DFT results

LAK + Boltzmann transport run on flat, adsorbate-free Si-terminated (110) surface of C49-TiSi2, cut with its top layer 0.50 Å above the next (Ti) layer, primitive surface cell (remark: the same calculation in r2SCAN missed its lab check on pure metals; a lower electronic state was found but not used) finished: diffuseness 1 - p of electron scattering (share of drift momentum lost, 0 if specular) = 0.915, added resistivity times thickness per surface of a thick film (averaged over current directions) = 52.79 μΩ cm nm, added resistivity times thickness per surface of a thick film (current along [001]) = 25.08 μΩ cm nm, added resistivity times thickness per surface of a thick film (current along [1-10]) = 80.49 μΩ cm nm, diffuseness 1 - p of electron scattering (share of drift momentum lost, 0 if specular) (before relaxation) = 0.911, added resistivity times thickness per surface of a thick film (if it were fully diffuse) = 57.72 μΩ cm nm
PBEsol + SOC + Boltzmann transport run on bcc W(110) roughened by a compact island of about half a monolayer of its own atoms, 114 Å² surface cell (remark: the same calculation in r2SCAN missed its lab check) finished: diffuseness 1 - p of electron scattering (share of drift momentum lost, 0 if specular) = 0.741, added resistivity times thickness per surface of a thick film (averaged over current directions) = 11.68 μΩ cm nm, added resistivity times thickness per surface of a thick film (current along [001]) = 13.92 μΩ cm nm, added resistivity times thickness per surface of a thick film (current along [1-10]) = 9.44 μΩ cm nm
LAK + Boltzmann transport run on oxygen adsorption system on fcc aluminum (111) with one adsorbed atom per cell, 111 Å² surface cell (remark: the same calculation in r2SCAN missed its lab check) finished: diffuseness 1 - p of electron scattering (share of drift momentum lost, 0 if specular) = 0.640, added resistivity times thickness per surface of a thick film = 6.18 μΩ cm nm, diffuse-scattering cross-section per defect = 17.9 Å², rise in resistivity times thickness over the clean surface's, scaled to one defect per nm² = 1.73 μΩ cm nm
PBEsol + Boltzmann transport run on fcc Rh(111) capped with a thin melt-quenched Al2O3 layer, layer of 50 atoms per nm², mean of 2 samples, 100 Å² surface cell (remark: the same calculation in r2SCAN missed its lab check; a learned potential made the layer) finished: diffuseness 1 - p of electron scattering (share of drift momentum lost, 0 if specular) = 0.821, added resistivity times thickness per surface of a thick film = 4.29 μΩ cm nm
LAK + Boltzmann transport run on CsCl-type RhAl(110) with an ordered adlayer of one O atom per primitive surface cell, primitive surface cell (remark: the same calculation in r2SCAN missed its lab check on pure metals; the layer's order was imposed; the layer has no moiré or disorder to scatter from) finished: diffuseness 1 - p of electron scattering (share of drift momentum lost, 0 if specular) = 0.118, added resistivity times thickness per surface of a thick film (averaged over current directions) = 3.45 μΩ cm nm, added resistivity times thickness per surface of a thick film (current along [001]) = 1.41 μΩ cm nm, added resistivity times thickness per surface of a thick film (current along [1-10]) = 5.53 μΩ cm nm
r²SCAN + Boltzmann transport run on D019 Al3Y(0001) roughened by a half-monolayer strip of its own atoms between two straight steps, steps about 10.9 Å apart, 137 Å² surface cell (remark: this method missed its lab check on pure metals) finished: diffuseness 1 - p of electron scattering (share of drift momentum lost, 0 if specular) = 0.600, added resistivity times thickness per surface of a thick film (averaged over current directions) = 35.98 μΩ cm nm, added resistivity times thickness per surface of a thick film (current along [11-20], parallel to the steps) = 34.24 μΩ cm nm, added resistivity times thickness per surface of a thick film (current along [1-100], across the steps) = 37.62 μΩ cm nm
r²SCAN + Boltzmann transport run on tantalum adsorption system on fcc copper (100) with one adsorbed atom per cell, 102 Å² surface cell (remark: this method missed its lab check) finished: diffuseness 1 - p of electron scattering (share of drift momentum lost, 0 if specular) = 0.661, added resistivity times thickness per surface of a thick film = 7.54 μΩ cm nm, diffuse-scattering cross-section per defect = 66.9 Å², rise in resistivity times thickness over the clean surface's, scaled to one defect per nm² = 7.64 μΩ cm nm
PBEsol + Boltzmann transport run on Al-terminated D023 Al3Zr(101) with a flat, clean surface, cut with its top layer 0.49 Å above the next (Al) layer, termination variant 2, primitive surface cell (remark: the same calculation in r2SCAN missed its lab check on pure metals) finished: diffuseness 1 - p of electron scattering (share of drift momentum lost, 0 if specular) = 0.556, added resistivity times thickness per surface of a thick film (averaged over current directions) = 27.32 μΩ cm nm, added resistivity times thickness per surface of a thick film (current along [010]) = 7.33 μΩ cm nm, added resistivity times thickness per surface of a thick film (current along [10-1]) = 47.33 μΩ cm nm, diffuseness 1 - p of electron scattering (share of drift momentum lost, 0 if specular) (before relaxation) = 0.521, added resistivity times thickness per surface of a thick film (if it were fully diffuse) = 49.10 μΩ cm nm
PBEsol + Boltzmann transport run on Al-terminated θ-CuAl2(110) roughened by a compact island of about half a monolayer of its own atoms, cut with its top layer 1.35 Å above the next (Al) layer, termination variant 1, 163 Å² surface cell (remark: the same calculation in r2SCAN missed its lab check on pure metals) finished: diffuseness 1 - p of electron scattering (share of drift momentum lost, 0 if specular) = 0.849, added resistivity times thickness per surface of a thick film (averaged over current directions) = 10.61 μΩ cm nm, added resistivity times thickness per surface of a thick film (current along [001]) = 10.44 μΩ cm nm, added resistivity times thickness per surface of a thick film (current along [1-10]) = 10.75 μΩ cm nm
LAK + Boltzmann transport run on bcc W(100) under a monolayer of hexagonal BN, 161 Å² surface cell (remark: the same calculation in r2SCAN missed its lab check; the bare face reconstructs in this cell) finished: diffuseness 1 - p of electron scattering (share of drift momentum lost, 0 if specular) = 0.755, added resistivity times thickness per surface of a thick film = 17.32 μΩ cm nm
PBEsol + Boltzmann transport run on fcc Rh(100) with 14.7 O atoms per nm², deposited at random and annealed, mean of 2 samples, 116 Å² surface cell (remark: the same calculation in r2SCAN missed its lab check) finished: diffuseness 1 - p of electron scattering (share of drift momentum lost, 0 if specular) = 0.599, added resistivity times thickness per surface of a thick film = 4.02 μΩ cm nm
PBEsol + SOC + Boltzmann transport run on fcc Ir(100) with an ordered adlayer of one O atom per primitive surface cell, primitive surface cell (remark: the same calculation in r2SCAN missed its lab check; the layer's order was imposed; the layer has no moiré or disorder to scatter from) finished: diffuseness 1 - p of electron scattering (share of drift momentum lost, 0 if specular) = 0.224, added resistivity times thickness per surface of a thick film = 1.72 μΩ cm nm
LAK + Boltzmann transport run on bcc Mo(211) roughened by 0.25 monolayer of its own atoms on random lattice sites, mean of 2 samples, 146 Å² surface cell (remark: the same calculation in r2SCAN missed its lab check) finished: diffuseness 1 - p of electron scattering (share of drift momentum lost, 0 if specular) = 0.744, added resistivity times thickness per surface of a thick film (averaged over current directions) = 8.83 μΩ cm nm, added resistivity times thickness per surface of a thick film (current along [1-1-1]) = 7.93 μΩ cm nm, added resistivity times thickness per surface of a thick film (current along [01-1]) = 9.72 μΩ cm nm
PBEsol + Boltzmann transport run on Si-terminated fluorite CoSi2(111) under a thin melt-quenched Ta layer, layer of 26 atoms per nm², mean of 2 samples, cut with its top layer 0.77 Å above the next (Co) layer, 147 Å² surface cell (remark: the same calculation in r2SCAN missed its lab check on pure metals; a learned potential made the layer; so thin a layer can crystallize, which makes the result depend on the cell) finished: diffuseness 1 - p of electron scattering (share of drift momentum lost, 0 if specular) = 0.761, added resistivity times thickness per surface of a thick film = 14.14 μΩ cm nm
LAK + Boltzmann transport run on Al termination of CsCl-type RuAl(100) with atomic C adsorbed at a coverage of one atom per cell, 142 Å² surface cell (remark: the same calculation in r2SCAN missed its lab check on pure metals; a wider cell would probably scatter more) finished: diffuseness 1 - p of electron scattering (share of drift momentum lost, 0 if specular) = 0.237, added resistivity times thickness per surface of a thick film = 1.95 μΩ cm nm, diffuse-scattering cross-section per defect = 31.7 Å², rise in resistivity times thickness over the clean surface's, scaled to one defect per nm² = 2.61 μΩ cm nm
r²SCAN + Boltzmann transport run on MnP-type PdSi(010) with one O adatom per surface cell, 137 Å² surface cell (remark: this method missed its lab check on pure metals) finished: diffuseness 1 - p of electron scattering (share of drift momentum lost, 0 if specular) = 0.724, added resistivity times thickness per surface of a thick film (averaged over current directions) = 16.65 μΩ cm nm, added resistivity times thickness per surface of a thick film (current along [100]) = 13.79 μΩ cm nm, added resistivity times thickness per surface of a thick film (current along [001]) = 19.50 μΩ cm nm, diffuse-scattering cross-section per defect = 37.8 Å², rise in resistivity times thickness over the clean surface's, scaled to one defect per nm² = 8.70 μΩ cm nm
PBEsol + Boltzmann transport run on hcp Ru(11-20) with one adsorbed F atom per cell, 80 Å² surface cell (remark: the same calculation in r2SCAN missed its lab check) finished: diffuseness 1 - p of electron scattering (share of drift momentum lost, 0 if specular) = 0.709, added resistivity times thickness per surface of a thick film (averaged over current directions) = 5.48 μΩ cm nm, added resistivity times thickness per surface of a thick film (current along [0001]) = 2.93 μΩ cm nm, added resistivity times thickness per surface of a thick film (current along [1-100]) = 8.04 μΩ cm nm, diffuse-scattering cross-section per defect = 7.3 Å², rise in resistivity times thickness over the clean surface's, scaled to one defect per nm² = 0.57 μΩ cm nm
PBEsol + Boltzmann transport run on rough (110) surface of CsCl-type IrAl with 0.5 ML of self-adatoms on random lattice sites, mean of 2 samples, 101 Å² surface cell (remark: the same calculation in r2SCAN missed its lab check on pure metals; a wider cell would probably scatter more) finished: diffuseness 1 - p of electron scattering (share of drift momentum lost, 0 if specular) = 0.487, added resistivity times thickness per surface of a thick film (averaged over current directions) = 19.90 μΩ cm nm, added resistivity times thickness per surface of a thick film (current along [001]) = 18.97 μΩ cm nm, added resistivity times thickness per surface of a thick film (current along [1-10]) = 20.76 μΩ cm nm
LAK + Boltzmann transport run on Si-terminated fluorite NiSi2(111) under a thin melt-quenched TiN layer, layer of 44 atoms per nm², mean of 2 samples, cut with its top layer 0.78 Å above the next (Ni) layer, 151 Å² surface cell (remark: the same calculation in r2SCAN missed its lab check on pure metals; a learned potential made the layer; so thin a layer can crystallize, which makes the result depend on the cell) finished: diffuseness 1 - p of electron scattering (share of drift momentum lost, 0 if specular) = 0.762, added resistivity times thickness per surface of a thick film = 23.88 μΩ cm nm
LAK + Boltzmann transport run on Cl adsorbed on L1_2-Al3Lu(111) (one atom per surface cell), 120 Å² surface cell (remark: the same calculation in r2SCAN missed its lab check on pure metals) finished: diffuseness 1 - p of electron scattering (share of drift momentum lost, 0 if specular) = 0.665, added resistivity times thickness per surface of a thick film = 14.69 μΩ cm nm, diffuse-scattering cross-section per defect = 2.6 Å², rise in resistivity times thickness over the clean surface's, scaled to one defect per nm² = 0.57 μΩ cm nm
PBEsol + SOC + Boltzmann transport run on P21/m AuAl(010) with one adsorbed H atom per cell, 160 Å² surface cell, cell with β = 92° (remark: the same calculation in r2SCAN missed its lab check on pure metals; a wider cell would probably scatter more) finished: diffuseness 1 - p of electron scattering (share of drift momentum lost, 0 if specular) = 0.320, added resistivity times thickness per surface of a thick film (averaged over current directions) = 6.70 μΩ cm nm, added resistivity times thickness per surface of a thick film (current along [100]) = 9.18 μΩ cm nm, added resistivity times thickness per surface of a thick film (current perpendicular to [100]) = 4.22 μΩ cm nm, diffuse-scattering cross-section per defect = 15.5 Å², rise in resistivity times thickness over the clean surface's, scaled to one defect per nm² = 3.24 μΩ cm nm
PBEsol + SOC + Boltzmann transport run on Al-terminated fluorite AuAl2(111) with a flat, clean surface, cut with its top layer 0.87 Å above the next (Au) layer, primitive surface cell (remark: the same calculation in r2SCAN missed its lab check on pure metals) finished: diffuseness 1 - p of electron scattering (share of drift momentum lost, 0 if specular) = 0.593, added resistivity times thickness per surface of a thick film = 13.95 μΩ cm nm, diffuseness 1 - p of electron scattering (share of drift momentum lost, 0 if specular) (before relaxation) = 0.599, added resistivity times thickness per surface of a thick film (if it were fully diffuse) = 23.54 μΩ cm nm
LAK + Boltzmann transport run on clean Ni-terminated NiAl(210) surface (CsCl-type structure), primitive surface cell (remark: the same calculation in r2SCAN missed its lab check on pure metals) finished: diffuseness 1 - p of electron scattering (share of drift momentum lost, 0 if specular) = 0.747, added resistivity times thickness per surface of a thick film (averaged over current directions) = 9.77 μΩ cm nm, added resistivity times thickness per surface of a thick film (current along [001]) = 8.11 μΩ cm nm, added resistivity times thickness per surface of a thick film (current along [1-20]) = 11.42 μΩ cm nm, diffuseness 1 - p of electron scattering (share of drift momentum lost, 0 if specular) (before relaxation) = 0.739, added resistivity times thickness per surface of a thick film (if it were fully diffuse) = 13.07 μΩ cm nm
r²SCAN + Boltzmann transport run on Pmmn Cu3Al(100) with one adsorbed O atom per cell, 92 Å² surface cell, with the a axis shorter than b (remark: this method missed its lab check on pure metals) finished: diffuseness 1 - p of electron scattering (share of drift momentum lost, 0 if specular) = 0.440, added resistivity times thickness per surface of a thick film (averaged over current directions) = 7.36 μΩ cm nm, added resistivity times thickness per surface of a thick film (current along [001]) = 6.61 μΩ cm nm, added resistivity times thickness per surface of a thick film (current along [010]) = 8.12 μΩ cm nm, diffuse-scattering cross-section per defect = 30.8 Å², rise in resistivity times thickness over the clean surface's, scaled to one defect per nm² = 5.15 μΩ cm nm